Simulation summary

When BaPbS2O8 (#26) is calculated with r²SCAN, the electrons per atom (filled shells, Ba 5p) is 6.0, the band centre from the valence band top (filled shells, Ba 5p) is -9.92 eV, the electrons per atom (filled shells, Pb 6s) is 2.0, the band centre from the valence band top (filled shells, Pb 6s) is -4.85 eV, the electrons per atom (filled shells, Pb 6p) is 0.7 and the band centre from the valence band top (filled shells, Pb 6p) is -3.94 eV.
We ran r2SCAN+U on Ti4Cr3LaO12 (#204) and found that its site moments (La) is 0.04 μB, its site moments (Cr) is 3.10 μB and its site moments (Ti) is 0.23 μB.